{"formula": "the gas-phase ion-pair formation e⁻ + Sb(NEtMe)2(OH) → Sb(NEtMe)(OH)⁻ + NEtMe⁺ (rearranged) + e⁻", "xc": "PBE0-D3(BJ)//ωB97X-D3(BJ)", "remark": "not checked against measurements", "thermochemical threshold energy at 0 K [eV]": 6.53}
{"formula": "the gas-phase dissociative electron attachment e⁻ + Cr(CO)5(CNMe) → Cr(CO)5⁻ + CNMe", "case": "CNMe: methyl isocyanide", "xc": "B2GP-PLYP-D3(BJ)//ωB97X-D3(BJ)", "remark": "not checked against measurements; spin-contaminated", "thermochemical threshold energy at 0 K [eV]": 0.49}
{"formula": "gas-phase ion-pair formation e⁻ + CuCl(C2Me2) → Cu(C2Me2)⁺ + Cl⁻ + e⁻", "case": "C2Me2: 2-butyne", "xc": "CCSD(T)//ωB97X-D3(BJ)", "remark": "not checked against measurements", "thermochemical threshold energy at 0 K [eV]": 7.32}
{"formula": "the gas-phase dissociative electron attachment e⁻ + MoF5(hmds) → MoF4(hmds) + F⁻", "case": "hmds: bis(trimethylsilyl)amido", "xc": "ωB97M-V//ωB97X-D3(BJ)", "remark": "not checked against measurements", "thermochemical threshold energy at 0 K [eV]": -0.13}